Compound	System	Theory	Remark	Result
amorphous In-Zn mixed oxide with a molar In-to-Zn ratio of 1:1	Zn atom (bonded to 5 O; 2.58 Å from the defect) at an O vacancy holding two H (charge 0; as two H on metals; the missing O was bonded to 4 In; nearest metals In at 2.1 Å, In at 2.2 Å, In at 2.2 Å, In at 2.3 Å and Zn at 3.5 Å)	r²SCAN	such values missed their lab check; a learned potential made the glass	⁶⁷Zn quadrupolar coupling constant C_Q -8.6 MHz; quadrupolar asymmetry parameter ηQ 0.88
amorphous In-Ga-Zn oxide (In:Ga:Zn = 1:1:2)	Zn atom (bonded to 4 O; 3.63 Å from the defect) at an O vacancy holding two H (charge 0; as two H on metals; the missing O was bonded to 3 In and 1 Zn; nearest metals In at 2.1 Å, Zn at 2.3 Å, In at 2.5 Å, In at 2.6 Å and Zn at 3.4 Å)	LAK on r2SCAN geometries	such values missed their lab check; a learned potential made the glass; includes a lasting rearrangement of the glass	⁶⁷Zn quadrupolar coupling constant C_Q -23.7 MHz
amorphous Ga-Zn mixed oxide with a molar Ga-to-Zn ratio of 1:5	Zn atom (bonded to 4 O at 1.95 to 2.33 Å), defect-free, quenched sample 2	HSE06 on r2SCAN geometries	such values missed their lab check; a learned potential made the glass	⁶⁷Zn quadrupolar coupling constant C_Q 32.5 MHz
amorphous Ga-Zn mixed oxide with a molar Ga-to-Zn ratio of 1:2	Zn atom (bonded to 3 O; to 4 O without the defect; 2.80 Å from the defect) at an O vacancy holding two H (charge +2; as one H on metal and a hydroxyl; the missing O was bonded to 1 Ga and 3 Zn; nearest metals Ga at 1.9 Å, Zn at 1.9 Å, Zn at 2.1 Å, Zn at 2.8 Å and Zn at 3.3 Å)	LAK on r2SCAN geometries	such values missed their lab check; a learned potential made the glass; the sign means little, as η is near 1	⁶⁷Zn quadrupolar coupling constant C_Q 43.2 MHz
amorphous InGaZnO₄ (a-InGaZnO₄)	Zn atom (bonded to 4 O; to 5 O without the defect; 2.16 Å from the defect) at an O vacancy (charge +2; the missing O was bonded to 1 Ga and 2 Zn; nearest metals Zn at 2.2 Å, Ga at 2.5 Å, Zn at 2.8 Å, Ga at 3.1 Å and Ga at 3.5 Å)	r²SCAN	such values missed their lab check; a learned potential made the glass	⁶⁷Zn quadrupolar coupling constant C_Q 14.7 MHz; quadrupolar asymmetry parameter ηQ 0.62
amorphous phase of In-Ga-Zn-O with 4:2:3 cation stoichiometry	Zn atom (bonded to 4 O; to 5 O without the defect; 3.86 Å from the defect) at interstitial H (charge +1; as a hydroxyl; nearest metals Zn at 2.3 Å, Zn at 2.4 Å, Zn at 2.4 Å, In at 2.5 Å and Ga at 3.0 Å)	HSE06 on r2SCAN geometries	such values missed their lab check; a learned potential made the glass; the sign means little, as η is near 1	⁶⁷Zn quadrupolar coupling constant C_Q -15.7 MHz
amorphous phase of In-Ga-Zn-O with 3:1:2 cation stoichiometry	Zn atom (bonded to 4 O; 3.76 Å from the defect) at an O vacancy holding one H (charge +1; as H on metal; the missing O was bonded to 3 In; nearest metals In at 2.0 Å, In at 2.3 Å, In at 2.5 Å, Zn at 3.6 Å and In at 3.7 Å)	HSE06 on r2SCAN geometries	such values missed their lab check; a learned potential made the glass	⁶⁷Zn quadrupolar coupling constant C_Q 26.4 MHz
amorphous phase of In-Ga-Zn-O with 2:1:1 cation stoichiometry	Zn atom (bonded to 4 O; to 5 O without the defect; 2.61 Å from the defect) at an O vacancy holding one H (charge +1; as H on metal; the missing O was bonded to 1 In, 1 Ga and 1 Zn; nearest metals Ga at 1.8 Å, In at 2.3 Å, Zn at 2.6 Å, Ga at 3.3 Å and Zn at 3.5 Å)	HSE06 on r2SCAN geometries	such values missed their lab check; a learned potential made the glass	⁶⁷Zn quadrupolar coupling constant C_Q 31.1 MHz
amorphous phase of In-Ga-Zn-O with 1:1:4 cation stoichiometry	Zn atom (bonded to 5 O; 2.86 Å from the defect) at interstitial H (charge -1; as a hydroxyl; nearest metals Zn at 2.5 Å, Zn at 2.6 Å, In at 2.7 Å, In at 2.8 Å and Zn at 2.9 Å)	LAK on r2SCAN geometries	such values missed their lab check; a learned potential made the glass; it may ionize in a larger cell; metals trap two of the electrons, and in HSE06 such forms are almost never as stable as charge +1	⁶⁷Zn quadrupolar coupling constant C_Q -10.2 MHz
amorphous phase of In-Ga-Zn-O with 5:1:6 cation stoichiometry	Zn atom (bonded to 4 O; 3.68 Å from the defect) at an O vacancy (charge +2; the missing O was bonded to 4 In; nearest metals In at 1.8 Å, In at 2.2 Å, In at 2.2 Å, In at 2.8 Å and In at 3.6 Å)	HSE06 on r2SCAN geometries	such values missed their lab check; a learned potential made the glass; includes a lasting rearrangement of the glass	⁶⁷Zn quadrupolar coupling constant C_Q 22.4 MHz
amorphous In-Ga-Zn oxide (In:Ga:Zn = 2:1:2)	Zn atom (bonded to 4 O; 2.88 Å from the defect) at an O vacancy holding two H (charge 0; as two H on metals; the missing O was bonded to 1 In, 1 Ga and 2 Zn; nearest metals Zn at 2.0 Å, Zn at 2.0 Å, Ga at 2.5 Å, In at 2.8 Å and Zn at 3.1 Å)	LAK on r2SCAN geometries	such values missed their lab check; a learned potential made the glass; includes a lasting rearrangement of the glass	⁶⁷Zn quadrupolar coupling constant C_Q 8.5 MHz
amorphous Ga-Zn mixed oxide with a molar Ga-to-Zn ratio of 2:1	Zn atom (bonded to 4 O; 2.76 Å from the defect) at interstitial H (charge -1; as H on metal; nearest metals Zn at 1.6 Å, Zn at 1.7 Å, Zn at 2.4 Å, Zn at 2.8 Å and Ga at 3.5 Å)	LAK on r2SCAN geometries	such values missed their lab check; a learned potential made the glass; usually not the lowest form at this charge; includes a lasting rearrangement of the glass	⁶⁷Zn quadrupolar coupling constant C_Q -30.9 MHz